Computed values

crystal	system	method	remark	result
interstitial O2 in a-Ga2O3	defect charge state 0, spin-1 O2 molecule, neither O metal-bound	DFT-r2SCAN	a learned potential made the glass	O–O bond distance 1.203 Å; highest harmonic vibrational frequency of the defect atoms (host fixed) 1595 cm^-1; average net Bader charge on that O -0.04 e
gaseous Ta(iPr)F4	-	PBE0-D3(BJ)	-	magnitude of the dipole moment 2.32 D; energy of the highest-lying occupied molecular orbital -8.33 eV; calculated frontier orbital energy gap 6.26 eV; ZPVE 266.9 kJ mol⁻¹; standard entropy S° at 298 K 448 J/(mol K); wavenumber of the strongest IR-active mode in the harmonic approximation 646 cm^-1
the gas-phase dissociative electron attachment e⁻ + FeCl2(CO)4 → FeCl(CO)4 + Cl⁻	-	r2SCAN-D4//ωB97X-D3(BJ)	not checked against measurements	reaction threshold energy from thermochemistry at 0 K -1.24 eV
aqueous cleavage of the In-O bond of In(OH)2(H2O)-OZn(OH)(H2O)2 (a cluster model of an oxide of In, Ga, Zn or Sn, such as IGZO or ITO) by HF with H3O⁺	explicit solvation by 3 further H2O, 1 mol/L etchant with its constituents already together, a pathway other than the lowest identified, initiated by coordination of the new group to the metal	ωB97M-V/C-PCM//B3LYP-D4	this method missed its lab check; the metal has fewer neighbors than in many solids, so may react far more easily than its film; the metal may hold too few waters; ωB97M-V's barriers on metals are below measured ones; forms with a further bridge, which can be much lower, were left out	Δ‡G at 25 °C (greatest increase from the reactants or any preceding local minimum) 44.3 kJ mol⁻¹
interstitial S inside the layer in free-standing monolayer 2H-MoS2	-	DFT-HSE06	the same atoms are lower as another defect; not checked against measurements	neutral-defect formation energy with μ_S from α-S 6.61 eV; E_form of the neutral defect, Mo-rich 8.07 eV; E_form of the neutral defect, S-rich 6.61 eV
dissociative ionization of gaseous GaH(OH)2 by electron impact to give GaH(OH) + OH⁺ + 2 e⁻	-	r2SCAN-D4//ωB97X-D3(BJ)	not checked against measurements	reaction threshold energy from thermochemistry at 0 K 17.30 eV
otherwise H-covered Si(110)	gain peak (mostly the Si-H stretch of SiH bonded to three Si) in the infrared difference spectrum (after less before, reacting groups only, field normal to the surface, 20 cm-1 line width) of the step PH3(g) → PH2* + H* (at two bonded surface atoms (bare Si and bare Si)), 1.3 nm² cell	r2SCAN+rVV10	not checked against measurements; this method's intensities are noisy on Si and Ge, and weak ones by twofold or more; the product may have lower forms	integrated absorption intensity A gained per cell, as for one IR line of equal height 13 km/mol
gas-phase reaction SnEtCl3 → SnEtCl2 + Cl	-	a collision-limit estimate on ωB97M(2)//PBE0-D3(BJ)	not checked against measurements	upper-bound log10 k(p→∞) at 200 °C, with k in s⁻¹ -23.7; upper-bound log10 k(p→∞) at 300 °C, with k in s⁻¹ -16.6; upper-bound log10 k(p→∞) at 400 °C, with k in s⁻¹ -11.6